Simulation summary

Formula & Space group & System & Functional & Calculated Eg [eV] \\
\hline
MgZrRh & Pnma & (001) surface, 4.1 Å film & HSE06 hybrid DFT & 0.00 \\
cubic Zn₄STe₃ & P4̄3m & - & PBE0 & 2.57 \\
rhombohedral Au₇Ag₆(101̄1) slab & R3̄m & 9.3 Å film & HSE06 hybrid DFT & 0.00 \\
rhombohedral Fe₂PtNi & R3̄m & - & HSE06 hybrid DFT & 0.00 \\
orthorhombic MoRu₆Al₅ & Immm & - & HISS & 0.00 \\
zirconium diboride (ZrB₂) & - & (101̄1)-oriented film, about 13 Å thick & r2SCAN meta-GGA & 0.00 \\
orthorhombic CoGa₂(0 1 0) slab & Fddd & 4.3 Å film & HSE06 hybrid DFT & 0.00 \\
tetragonal CdSn₄Te₅(1 1 0) slab & I4 & 13.9 Å film & r2SCAN+SOC & 0.18 \\
trigonal Cd₂HgSe₂Te(112̄0) slab & P3m1 & 8.8 Å film & r2SCAN+D3(BJ) & 1.44 \\
HfIrAl2 & Cmcm & (010) surface, 9.6 Å film & r2SCAN+SOC & 0.00 \\
tetragonal La₂ScTe₂S₂ & I4/mmm & - & DFT-LDA & 0.00 \\
tetragonal TaCo₄Al₅(1 0 1) slab & P4/mmm & 8.3 Å film & r2SCAN meta-GGA & 0.00 \\